DFT results

- Co2VZrSi2 (Pmn21): r2SCAN density of states within about 0.4 eV of the Fermi energy 0.733 states/eV per atom
- δ-WN (P-6m2), tantalum dopant on a tungsten site (Ta(W)), 1 in 18: optB88-vdW density of states within about 0.4 eV of the Fermi energy 0.522 states/eV per atom
- (11-20) hexagonal close-packed Zr surface, 9.6 Å film: PBEsol density of states within about 0.4 eV of the Fermi energy 1.397 states/eV per atom
- Al4Sr (I4/mmm), yttrium dopant on a strontium site (Y(Sr)), 1 in 5: PBEsol density of states within about 0.4 eV of the Fermi energy 0.346 states/eV per atom
- PbGe7 (P3m1), aluminum dopant on a germanium site (Al(Ge)) (site 1 of 7), 1 in 28: PBE density of states within about 0.4 eV of the Fermi energy 0.128 states/eV per atom
- Re2N (P63/mmc), neutral boron at an interstitial site (B(i)), 24-atom cell: r2SCAN density of states within about 0.4 eV of the Fermi energy 0.369 states/eV per atom
- ZnAu3 (Cmce): PBEsol density of states within about 0.4 eV of the Fermi energy 0.229 states/eV per atom
- TiNbS4 (Cmmm), Cl substituting for S (next to 2 Nb and 1 Ti), 1 in 16: GFN1-xTB (tight binding) density of states within about 0.4 eV of the Fermi energy 0.859 states/eV per atom
- Sb4As3Br3 (P-1), Te substituting for Br (next to 6 Sb), 1 in 9: LDA density of states within about 0.4 eV of the Fermi energy 0.259 states/eV per atom
- MgPd6Au (P4/mmm): PBEsol density of states within about 0.4 eV of the Fermi energy 0.884 states/eV per atom
- costibite (CoSbS), neutral antimony antisite on the cobalt site (Sb(Co)), 24-atom cell: PBEsol density of states within about 0.4 eV of the Fermi energy 0.352 states/eV per atom
- Al4Ag2MoTi (P4/mmm): PBE density of states within about 0.4 eV of the Fermi energy 0.607 states/eV per atom, spin polarisation near the Fermi level 16.27 %, maximum spin magnetic moment on a single atom 1.108 Bohr magnetons
- WMo2C3 (P-6m2), Nb substituting for Mo, 1 in 8: r2SCAN+rVV10 density of states within about 0.4 eV of the Fermi energy 0.236 states/eV per atom
- Mo3ReTe8 (Pmm2), neutral Mo-on-Te antisite (site 4 of 4), 24-atom cell: rVV10 density of states within about 0.4 eV of the Fermi energy 0.473 states/eV per atom
- AlNiCuAg (F-43m): AM05 density of states within about 0.4 eV of the Fermi energy 0.417 states/eV per atom
- SnCuO2 (Pm): LDA density of states within about 0.4 eV of the Fermi energy 0.350 states/eV per atom